rVV10 predicts that Zr5P2S4 (space group R-3m) has an electronic density of states near the Fermi level (within about 0.4 eV) of 0.387 states/eV per atom.
HSE03 predicts that Nb2WMo (space group P4/mmm) has an electronic density of states near the Fermi level (within about 0.4 eV) of 0.617 states/eV per atom.
r²SCAN+SOC predicts that lead replacing magnesium in SnTi2Mg (space group P4/mmm) (doped with 12.5% lead) has an electronic density of states near the Fermi level (within about 0.4 eV) of 0.870 states/eV per atom.
HISS predicts that a neutral aluminum vacancy in AlZn2MgCa (space group I-4m2) (25-atom simulation cell) has an electronic density of states near the Fermi level (within about 0.4 eV) of 0.401 states/eV per atom.
DFT (PBEsol) gives Ag substituting for Au in AuCu2In (space group I-4m2) (1 in 9) an electronic density of states near the Fermi level (within about 0.4 eV) of 0.291 states/eV per atom.
DFT (PBEsol) gives a neutral gallium-on-magnesium antisite defect (next to 4 Ga and 8 Mg) in SnGaMg6 (space group P4/mmm) (32-atom simulation cell) an electronic density of states near the Fermi level (within about 0.4 eV) of 0.379 states/eV per atom.
HSE06 hybrid DFT predicts that neutral krypton at an interstitial site in AuHf4C2S (space group P-6m2) (32-atom simulation cell) has an electronic density of states near the Fermi level (within about 0.4 eV) of 0.259 states/eV per atom.
HSE06 hybrid DFT predicts that gallium replacing gold (site 2 of 4) in Sn5Cu2AgAu4 (space group P3m1) (1/12 substitution) has an electronic density of states near the Fermi level (within about 0.4 eV) of 0.331 states/eV per atom.
WC gives AlB2-type VB2 (space group P6/mmm) an electronic density of states near the Fermi level (within about 0.4 eV) of 0.401 states/eV per atom.
HSE06 hybrid DFT predicts that a neutral Pd vacancy (4-fold site) in Pd5S2 (space group P-1) (28-atom cell) has an electronic density of states near the Fermi level (within about 0.4 eV) of 0.390 states/eV per atom.
r2SCAN meta-GGA gives rhodium replacing cobalt in CsCl-type AlCo (1/16 substitution) an electronic density of states near the Fermi level (within about 0.4 eV) of 0.429 states/eV per atom.
r2SCAN meta-GGA predicts that PtCo2W (space group P4/mmm) has an electronic density of states near the Fermi level (within about 0.4 eV) of 1.036 states/eV per atom.